| Compound | Space group | Method | Calculated band-gap energy [eV] |
|---|---|---|---|
| BiFeIn₂O₆ | R3 | hybrid DFT (HSE06) | 2.86 |